Computed values

crystal & space group & system & functional & remark & result \\
\hline
SiHI₂/Si-terminated TaSi₂(101̄2) with an Cl precoverage of 9.2 nm⁻² & - & simulation cell of 1.53 nm² in the surface plane & r²SCAN+rVV10//rev-vdW-DF2 & the same calculation in rev-vdW-DF2 missed its lab check on clean surfaces; the surface itself rearranges; the layer rearranges into a higher form than its reference, and a lower one may exist; the layer has a lower arrangement that the search missed; may include a further rebuilding of the surface; the layer is metastable & E_f [HI(g)/SiH₄(g)/H₂(g) reference] -0.83 eV \\
an O vacancy near the interface of amorphous Al2O3 on β-Ga2O3(-201) & - & 3.3 Å into the β-Ga2O3 from interface 1, at a site bonded to 3 Ga & HSE & one site in one model; a metastable level; this method missed its lab check & E(+2/+1) − E_V(β-Ga₂O₃) 3.26 eV; transition level below conduction band of β-Ga2O3 (+2/+1) 0.94 eV; Fermi level above the amorphous Al₂O₃ VBM at which charge states +2 and +1 have equal formation energy 2.57 eV; E_C − E_t (+2/+1, a-Al₂O₃) 2.87 eV; E(+1/0) − E_V(β-Ga₂O₃) 2.86 eV; transition level below conduction band of β-Ga2O3 (+1/0) 1.33 eV \\
F on O's site in amorphous Ga-Zn oxide (Ga:Zn = 5:1) & - & at an O site originally bonded to Ga at 1.81 Å, Ga at 1.92 Å, Zn at 2.02 Å, Fermi level at the conduction band minimum, against ½F2 and ½O2 & DD-PBE0 & a learned potential made the glass; not checked against measurements; one site in one model & energy of formation for charge state +1 0.12 eV \\
amorphous mixed oxide of indium, gallium and zinc in the atomic proportions 10:1:1 & - & O atom (neighbours In at 2.13 Å (which has 4 O), In at 2.21 Å (5 O), In at 2.38 Å (6 O), In at 2.40 Å (5 O); 2.5 Å from the defect) at an O vacancy (charge +2; the missing O was bonded to 4 In; nearest metals In at 2.3 Å, In at 2.5 Å, In at 2.5 Å, In at 3.1 Å and In at 3.6 Å), 1 eV smearing, energy calibration from the experimental ZnO peak position & r²SCAN with half a core hole & not checked against measurements; a learned potential made the glass & O K-edge absorption intensity at the top of peak 1 of 3 (as a cross section) 1.05 Mb; σ_peak (O K-edge, 2nd of 3 peaks) 1.00 Mb; oxygen K-edge X-ray absorption cross section at peak 3 of 3 0.93 Mb \\
gas-phase dissociative ionization e⁻ + SbMe2(NEt2) → SbMe2 + NEt2⁺ (rearranged) + 2 e⁻ & - & - & r²SCAN-D4//ωB97X-D3(BJ) & not checked against measurements & thermochemical threshold at 0 K 7.18 eV \\
HfZrO4 & Pc & La on Zr's site next to Sc on Hf's site, polar orthorhombic phase, Hf and Zr in alternate (001) planes, charge -1, spin 1/2, about C1 symmetry & DD-PBE0 on HSE06 geometries & this charge is never the stable one & combined contribution of all hafnium atoms to the net spin magnetisation 0.01 electrons; combined contribution of all lanthanum atoms to the net spin magnetisation 0.03 electrons; combined contribution of all oxygen atoms to the net spin magnetisation 0.99 electrons; combined contribution of all scandium atoms to the net spin magnetisation -0.01 electrons; combined contribution of all zirconium atoms to the net spin magnetisation -0.02 electrons \\
layer of atomic H on the Al-terminated γ-TiAl(110) surface & - & indices of the four-atom cell, 10.2 H atoms/nm² & RPBE on rescaled rev-vdW-DF2 geometries & the same calculation in rev-vdW-DF2 missed its lab check on pure metals & mean adsorption energy per H atom relative to gaseous ½ H₂, negative if exothermic -0.25 eV \\
(101)-oriented alpha-cristobalite SiO₂ with a silanol number of 4.9 OH/nm2 (all single silanols) & - & reaction O-Sn(tBu)(NMe2)2* + NH3 → O-Sn(tBu)(NH2)(NMe2)* + HNMe2 (co-reactant's ligand exchange; following O-H* + Sn(tBu)(NMe2)3 → O-Sn(tBu)(NMe2)2* + HNMe2; the grafted Sn is bonded to one O of the surface), periodic cell with a 1.63 nm² cross section & transition-state theory on rev-vdW-DF2//r²SCAN+rVV10 & r2SCAN+rVV10 missed its lab check on barriers; a lower path may exist & log10 of the first-order rate constant in s⁻¹ for barrier crossing from the adsorbed state at 300 °C 5.0; log10 of the first-order rate constant in s⁻¹ for barrier crossing from the adsorbed state at 400 °C 6.0 \\
Ge & - & Sb_Ge-V_Ge complex, at the measured lattice, charge -1, spin 1, about C3v symmetry, nucleus: Ge with 4 Ge at 2.45 to 2.46 Å, 4.24 Å from the atom with the most spin, mean of 3 alike & r²SCAN on HSE06 geometries & the ground state is unsure; probably depends on the cell's size & ∫(ρ↑ − ρ↓) dV over the atom's Voronoi cell 0.023 electrons \\
adsorbed Ta monomer at a type-B step (triangular microfacet) on Pt(111) & - & - & GGA-PBEsol & the adatom is metastable, as it's lower once it enters or rearranges the surface & adsorption energy difference between the foot of the step and the terrace (step minus terrace, negative if the step is favored) -1.414 eV \\
hexagonal WC & #187 & WC structure, uniaxial tensile stress along [0001] superimposed on a constant 8 GPa hydrostatic pressure, stress and strain measured from the pressurized state & r²SCAN & past the first instability in r2SCAN & lateral strain normal to both the tensile axis and [21̄1̄0] at 30% elongation -4.7 %; lateral strain normal to both the tensile axis and [21̄1̄0] at 32.5% elongation -5.1 %; lateral strain normal to both the tensile axis and [21̄1̄0] at 35% elongation -5.6 % \\
In-Zn-O in the amorphous phase (In:Zn at. ratio 2:1) & - & In atom (bonded to 5 O at 2.02 to 2.30 Å), defect-free, melt-quenched sample 7 & r²SCAN with semicore states & such values missed their lab check, which had only other elements; a learned potential made the glass & ¹¹⁵In C_Q -229 MHz \\
Si2ON2 & Cmc21 & F on N's site & G0W0 from r²SCAN + r²SCAN relaxation energies & the host's gap may be too narrow; the carriers probably lie mostly on the host's atoms; not converged with the cell's size; not checked against measurements & (0/2-) thermodynamic transition level above the valence band edge 5.39 eV \\
Si & - & Zn_Si-Coᵢ complex, total spin moment of 1 μB in the 0 charge state and 2 μB in the -1 charge state & HSE & the spin is unsure & ΔQ (0/-1) 1.56 amu^½ Å; maximum ionic displacement between the 0 and -1 charge states 0.11 Å \\
single interstitial Pt atom in a-Al₂O₃ & - & energetically preferred site of each cell, arithmetic mean over cells & r²SCAN & not checked against measurements; a learned potential made the glass; charge or spin leaves the guest in some cells; an electronic state is unsure; inside a band & (4+/3+) thermodynamic transition level above the valence band edge -0.73 eV \\
amorphous Ga-Zn oxide (Ga:Zn = 2:1) & - & Ga atom (bonded to 5 O at 1.85 to 2.03 Å), defect-free, quenched sample 7 & LAK on r²SCAN geometries & such values missed their lab check; a learned potential made the glass & NQCC C_Q for Ga-71 15.7 MHz \\
H interstitial near the HfSiO₄–Si(001) interface & - & interface 2, HfSiO₄ against the lower (001) face of Si, 7.9 Å into the Si, bonded to 2 Si when charged +1, to 1 Si when charged -1 & HSE & one site in one model; a metastable level; this method missed its lab check & E_t − E_v (+1/0), Si 0.83 eV; trap level depth E_c − E_t for the +1/0 transition, relative to E_c of silicon 0.30 eV; Fermi level above the amorphous HfSiO₄ VBM at which charge states +1 and 0 have equal formation energy 4.08 eV; E_C − E_t (+1/0, a-HfSiO₄) 1.82 eV; E_t − E_v (0/-1), Si 0.73 eV; trap level depth E_c − E_t for the 0/-1 transition, relative to E_c of silicon 0.40 eV \\
InP & - & Auᵢ, at the lowest point of the migration energy curve & GGA-PBEsol & a rival form or path lies close; the same calculation in r2SCAN missed its lab check & P_min (q = +1, E_F at VBM), lowest principal value of the elastic dipole tensor P_ij (P > 0 for expansion) 7.6 eV; intermediate principal double-force moment of the defect (elastic dipole, positive = expansive), charge +1, Fermi level at the top of the valence band 7.9 eV; elastic dipole tensor, max. principal value (q = +1, E_F at VBM, > 0 for expansion) 7.9 eV \\
GaAs & - & Nᵢ, charge -1, Cs symmetry, local vibrational mode: the highest of 3 & PBEsol at r²SCAN's lattice & - & harmonic vibrational frequency (64-site supercell, single k-point) 780 cm^-1 \\
Zn atom occupying an W site in amorphous Ru₄₆W₂₈N₂₆ & - & mean across local environments, one per site & RPBE on r²SCAN geometries & not checked against measurements; a learned potential made the glass; other atoms move most in some hops; some hops end in hardly any well; only 2 sites gave a value; sites were chosen for an easy hop of the host's atom & vacancy exchange barrier with a neighboring W vacancy 0.82 eV \\
alpha-Al2O3 & R-3c & Cl on O's site next to Hf on Al's site, charge +1, spin 1/2, about C1 symmetry & HSE & - & combined contribution of all aluminum atoms to the net spin magnetisation 0.05 electrons; combined contribution of all chlorine atoms to the net spin magnetisation 0.06 electrons; combined contribution of all hafnium atoms to the net spin magnetisation 0.63 electrons; combined contribution of all oxygen atoms to the net spin magnetisation 0.26 electrons \\
interstitial H in amorphous InGaZnO4 (cooled at 270 K/ps) & - & 168-atom sample no. 3, Fermi level at the conduction band minimum, against ½H2 & HSE06 (relaxed in HSE06) & a learned potential made the glass; the activation energy is too high, to judge by measurements & E_f + E_m (lowest formation energy, long-range migration barrier), q = +1 0.27 eV \\
interstitial O in non-crystalline In-Ga oxide of metal ratio In:Ga = 2:1 & - & site hosting a peroxo group at defect charge 0, one O neighboring Ga at 2.07 Å and In at 2.31 and 2.55 Å, its partner In at 2.14 and 2.19 Å, Fermi level at the bottom of the conduction band, with respect to 1/2 O₂ & DD-PBE0 & a learned potential made the glass; not checked against measurements, and a related check on crystals missed; one site in one model & energy of formation for charge state -2 -1.37 eV \\
hexagonal NbSi₂ & #180 & Ni impurity, Δμ_i ≤ 0 and vacancy E_f ≥ 0 as the only bounds on the rich limits, no limits from other compounds & optB86b-vdW on r²SCAN geometries & the same calculation in r2SCAN missed its lab check; this route is in doubt & Q (V_Nb mechanism, equilibrium, Nb-rich, from the most stable site) 10.13 eV; equilibrium activation energy for diffusion by the Nb vacancy mechanism, relative to its most stable site (Si-rich limit) 6.29 eV \\
amorphous mixed oxide of indium, gallium and zinc in the atomic proportions 3:2:1 & - & O atom (of a hydroxyl; neighbours In at 2.15 Å (which has 6 O), In at 2.19 Å (5 O), Zn at 2.42 Å (5 O); H at 0.985 Å; 0.98 Å from the defect) at interstitial H (charge +1; as a hydroxyl; nearest metals In at 2.4 Å, In at 2.6 Å, Ga at 2.6 Å, Ga at 2.6 Å and Zn at 2.7 Å), 1 eV smearing, energy calibration from the experimental ZnO peak position & r²SCAN with half a core hole & such values missed their lab check; a learned potential made the glass & photon energy at which the O K-edge absorption cross section first reaches 0.25 Mb 533.35 eV; centroid energy of the O K-edge absorption spectrum between 528 and 548 eV 539.77 eV; energy position of peak 1 of 2 in the O K-edge X-ray absorption near-edge structure 535.0 eV; O K-edge absorption peak energy (2nd of 2 peaks) 540.3 eV \\
TiCl₃(OH)₂(H₂O)²⁻ ion in water solution & - & distorted octahedron, spin multiplicity 2 & ωB97M-V/SMD//B3LYP-D4 with no outer waters & - & highest occupied molecular orbital (HOMO) energy -7.461 eV; E_LUMO (possibly a diffuse state) 0.678 eV; ΔE_solv (continuum model) -774.4 kJ/mol; electric dipole moment with respect to the center of mass 7.40 D \\
gaseous MnCp(CO)2(N2) & - & name: dicarbonyl(cyclopentadienyl)(dinitrogen)manganese & PBE0-D3(BJ)//ωB97X-D3(BJ) & not checked against measurements; the double hybrid and the other functionals disagree & adiabatic ionization energy (AIE) 7.18 eV; EA_ad (anion is a loosely bound fragment complex) 0.52 eV \\
Ir(C₂H₄)₂(acac)/H₂O thermal ALD process for Ir on Ir(100) & - & doses: 10 Pa for 2 s then 100 Pa for 10 s, with 5 s purges, acac: acetylacetonate & a mean-field microkinetic model on rev-vdW-DF2 (worse than guessing on published processes) & this model missed its lab check; the precursor already loosens a ligand as it lands; the model has no sink for the precursor's carbon, so any that stays limits growth; self-limited growth & net Ir deposition per ALD cycle at 200 °C 1.5 atoms/nm²; net Ir deposition per ALD cycle at 300 °C 1.5 atoms/nm²; net Ir deposition per ALD cycle at 400 °C 1.5 atoms/nm² \\
AlCl₂* + CuCl* → AlCl₃* + Cu* step on the (101) facet of θ-phase CuAl₂ with Al/Cu termination & - & - & harmonic transition-state theory on optB88-vdW//rev-vdW-DF2 & the same calculation in rev-vdW-DF2 missed its lab check on barriers; only an estimate, as no saddle converged & log10 of the site-normalized forward rate constant in s⁻¹ at unit coverages, 200 °C 8.0; log10 of the site-normalized forward rate constant in s⁻¹ at unit coverages, 300 °C 8.8; log10 of the site-normalized forward rate constant in s⁻¹ at unit coverages, 400 °C 9.4; lg(k_rev/s⁻¹) at 300 °C, site-normalised, unit coverages 7.0 \\
HCOOH* dissociation to COOH* and H* on the Rh(211) surface at a Cp precoverage of 1.7 nm⁻² & - & simulation cell of 1.78 nm² in the surface plane & rev-vdW-DF2 & this method missed its lab check on clean surfaces' barriers; the barrier may be too high, as the path starts above the reactants' lowest state; the layer rearranges into a higher form than its reference, and a lower one may exist; the search may have missed a lower arrangement of the layer; any barrier to entering the layer is left out; the saddle is mainly another motion than the bond's breaking & energy of the activated complex relative to the reactant in the gas phase -0.55 eV \\
a 4-atom Pd cluster on Al(111) & - & lowest heaped or upright form & r²SCAN+rVV10 & - & r_min(Pd-Pd) within the cluster 2.62 Å; shortest distance to a surface Al atom 2.38 Å; net Hirshfeld spin moment of the cluster 0.0 Bohr magnetons; adhesion energy relative to the free cluster frozen in its supported geometry (positive = bound) 10.23 eV \\
zinc-blende GaSb & F-43m & vacancy of Ga, net spin 1 μB at charge -2 and 0 μB at charge -3 & HSE & - & ΔQ (-2/-3) 2.49 amu^½ Å; maximum ionic displacement between the -2 and -3 charge states 0.09 Å \\